Calculated properties

Na<sub>2</sub>YAsO<sub>4</sub> (P2/m, No. 10) by SevenNet-l3i5 (machine-learned potential) -> formation energy -1.93 eV per atom
Mg<sub>2</sub>Cd<sub>2</sub>Zn<sub>2</sub>Te<sub>5</sub>S (C2, No. 5) by DFT-LDA (remark: doubtful: it includes the strain energy of another functional's geometry) -> formation energy -0.58 eV per atom
KNa<sub>2</sub>AsO<sub>4</sub> (I-42m, No. 121) by r2SCAN meta-GGA (remark: doubtful) -> hole mass (harmonic mean over directions) 4.404 m_e
BaSrAsSbO<sub>6</sub> (Cm, No. 8) by HSE06 hybrid DFT -> theoretical smallest direct gap 2.818 eV
ordered In<sub>0.5</sub>Al<sub>0.25</sub>Ga<sub>0.25</sub>O (C2, No. 5) by vdW-DF3-opt1 -> theoretical band gap 0.00 eV
TaAl2 (P4/mmm) by RPA@r2SCAN -> formation energy 0.03 eV per atom
Ti<sub>2</sub>GaN (P6<sub>3</sub>/mmc, No. 194) by DFT (PBEsol) -> formation energy -1.35 eV per atom
In<sub>4</sub>N<sub>3</sub>P (Pm, No. 6) by HSE06 hybrid DFT -> formation energy 0.10 eV per atom
PbZn3Hg2S5Se (Cm) by DFT-LDA -> volume 22.5 Å³ per atom
In<sub>2</sub>PbGeTe<sub>2</sub> (Cm, No. 8) by rVV10 -> shortest distance from Ge to its first shell of neighbours 2.678 Å, longest distance from Ge to its first shell of neighbours 2.758 Å
monoclinic HfWMo2Te8 (#5) by vdW-DF-cx (remark: doubtful: it includes the strain energy of another functional's geometry) -> formation energy -0.24 eV per atom
TiAuAl (P-62m, No. 189) by optB86b-vdW -> volume 16.5 Å³ per atom
Sn<sub>2</sub>PtS<sub>3</sub>Se<sub>3</sub> (Cm, No. 8) by vdW-DF2 -> volume 26.1 Å³ per atom
RbAuH2 (R-3m) by DFT (PBEsol) -> theoretical band gap 2.87 eV
Sr2ScBiO6 (R-3) by r2SCAN+D3(BJ)-ATM -> electron effective mass 0.62 electron masses
GeC<sub>2</sub>N<sub>4</sub> (Pn-3m, No. 224) by vdW-DF3-opt2 -> lowest optical phonon at the zone centre (negative if imaginary) -163.9 cm⁻¹
MgCdSc8Zr2 (I4/mmm) by HSE06 hybrid DFT -> volume 23.9 Å³ per atom
Mg2SnGeAs4 (I-4) by HSE06 hybrid DFT -> theoretical band gap 1.41 eV
MoPt<sub>2</sub>Ni<sub>2</sub> (C2/m, No. 12) by r2SCAN meta-GGA -> lowest optical phonon at the zone centre (negative if imaginary) 145.9 cm⁻¹
Ga2Al2As3Sb (C2) by rev-vdW-DF2 -> volume 25.2 Å³ per atom
ordered In<sub>0.8</sub>Ga<sub>0.2</sub>Sb (R3m, No. 160) by r2SCAN meta-GGA (remark: without LO-TO splitting) -> highest zone-center phonon 206 cm⁻¹
HfNiSi (Pnma, No. 62) by PET-OMAD-S (machine-learned potential) -> shear modulus (Hill average) 99.91 GPa, Young's modulus (Hill average) 250.7 GPa, Poisson's ratio (Hill average) 0.255, longitudinal speed of sound in a polycrystal 5.434 km/s, transverse speed of sound in a polycrystal 3.117 km/s, elastic Debye temperature 424.9 K
Ru<sub>2</sub>GaGe (Fm-3m, No. 225) by DFT (PBEsol) -> density of states within about 0.2 eV of the Fermi level 0.570 states/eV per atom, mean Fermi velocity 5.054 10⁵ m/s
ordered Ga<sub>0.25</sub>Al<sub>0.75</sub>Sb<sub>0.5</sub>As<sub>0.5</sub> (Pmm2, No. 25) by DFT (PBEsol) -> volume 25.8 Å³ per atom
HfTiVN<sub>3</sub> (P3m1, No. 156) by PET-OMat-S (machine-learned potential) (remark: without LO-TO splitting) -> highest zone-center phonon 553 cm⁻¹
Nb2Ta (C2/m) by MS1 -> volume 17.7 Å³ per atom
TaMo<sub>2</sub>Si<sub>6</sub> (C222, No. 21) by HSE06 hybrid DFT (remark: doubtful: it includes the strain energy of another functional's geometry) -> formation energy -0.50 eV per atom
Hf2NbCN2 (I4mm) by LDA (VWN) -> density of states within about 0.2 eV of the Fermi level 0.299 states/eV per atom
LuIn<sub>2</sub>Al (P4/mmm, No. 123) by r2SCAN meta-GGA (remark: without LO-TO splitting) -> highest zone-center phonon 214 cm⁻¹
NiPd<sub>3</sub>In<sub>2</sub> (P-3m1, No. 164), on the lattice of NiCu3In2 by AM05 -> density of states within about 0.2 eV of the Fermi level 0.372 states/eV per atom
BaIrNiZn (R3m, No. 160) by MACE-MPA-0 (machine-learned potential) -> elastic constant C44 8.08 GPa, Poisson's ratio (Hill average) 0.352
CoBi<sub>2</sub>O<sub>6</sub> (P-31m, No. 162), +2.4% uniaxial strain along [0001] by SevenNet-l3i5 (machine-learned potential) (remark: without LO-TO splitting) -> highest zone-center phonon 499 cm⁻¹